Compound & Symmetry & Method & Remark & Calculated smallest valence-to-conduction band gap at the same k-point [eV] \\
\hline
AlHBr & Immm & GAM & doubtful: it relaxed to a cell whose proportions differ from the given one's by over 8% & 2.030 \\